Computed values

MnNi3 (space group P63/mmc) by r2SCAN meta-GGA -> ratio of absorption cross-section to particle volume for a small sphere suspended in water at wavelengths of 400 to 700 nm 12 μm²/μm³, ratio of absorption cross-section to particle volume for a small sphere suspended in water at wavelengths of 700 to 1350 nm 4.7 μm²/μm³
Sr2MnSnO6 (space group P4/mmm) by r²SCAN+U -> effective hole mass parallel to the ab plane 2.4 m_0, hole effective mass along [001] 1.1 m_0
HfRuPtZn (space group F-43m) by r2SCAN meta-GGA -> bulk modulus 207 GPa
Zr4AlSnC2 (space group P-6m2) by r2SCAN meta-GGA -> perceptual lightness L* 73, CIE a* 1, colour coordinate b* -1, chroma in the CIE L*a*b* colour space 1
KZn4(PO4)3 (space group Pccn) by HSE06 hybrid DFT -> calculated band gap 5.56 eV
CsMgVBr6 (space group C2) by r²SCAN+U+rVV10 -> density-of-states mass of conduction electrons 3.8 m_0, N_C (300 K) 1.9e+20 cm⁻³, energy separation to the next conduction band of the same spin 1.28 eV, separation between the spin-up and spin-down conduction band minima 1.26 eV, hole mass 14 m_0, effective hole mass for density of states calculations 7.3 m_0
Cu2(OH)3Cl (space group C2/m) by r²SCAN+U -> EFG V_zz (Cl) 2.60 ×10²¹ V/m², chlorine electric field gradient (EFG) asymmetry parameter 0.36, Cl quadrupolar coupling magnitude 5.14 MHz, highest-frequency Cl NQR line 2.63 MHz
sodium tetrafluorobromate (NaBrF4) (space group I4/mcm) by r²SCAN shifted to the HSE06 gap -> refractive index n (λ → ∞) 1.67, electronic dielectric constant 2.79, refractive index at 589 nm 1.70, long-wavelength birefringence 0.207, optical birefringence at 589 nm 0.222, reciprocal dispersive power 32
Ir2In2Ga (space group Ibam) by r2SCAN meta-GGA -> unscreened free-electron (Drude) plasma energy 3.84 eV, lowest of the three principal unscreened plasma energies 2.92 eV, first (lowest) plasmon energy 14.54 eV, solar absorptivity of the opaque material 48 %, fraction of daylight transmitted by a 10-nm-thick film 32 %, spectral width of the indefinite-permittivity range 0.00 eV
thallium formate (TlHCO2) (space group Pnna) by r2SCAN meta-GGA -> single-crystal elastic constant C44 15.7 GPa, single-crystal elastic constant C55 3.6 GPa, single-crystal elastic constant C66 5.8 GPa
CuFe3Cr8S16 (space group P-4m2) by r2SCAN meta-GGA -> volume 17.5 Å³/atom
La2MnPd3Ge4 (space group P-4m2) by r2SCAN meta-GGA -> EFG V_zz (La) 4.39 ×10²¹ V/m², lanthanum electric field gradient (EFG) asymmetry parameter 0.04, La quadrupolar coupling magnitude 21.8 MHz, highest-frequency La NQR line 4.68 MHz, EFG V_zz (Mn) -0.22 ×10²¹ V/m², manganese electric field gradient (EFG) asymmetry parameter 0.00
LaMgIn3 (space group I-4m2) by r2SCAN meta-GGA -> ε_2 at 3 eV excluding the intraband (Drude) term 17, ε_2 at 5 eV excluding the intraband (Drude) term 5.1
tetragonal cerium dicarbide (space group I4/mmm) by r2SCAN meta-GGA -> ρλ figure of merit along the worst transport axis 26.7 ×10⁻¹⁶ Ω m²
indium sulfide (In2S3) (space group P21/m) by r2SCAN meta-GGA -> calculated E_g (direct) 1.96 eV; vs expt.: In2S3 (β, I41/amd): smallest direct gap = 2.0 eV (300 K, optical)
La2CuN (space group Cmcm) by r2SCAN meta-GGA -> distance between nearest copper atoms 2.45 angstrom, La–N nearest-neighbor distance 2.45 angstrom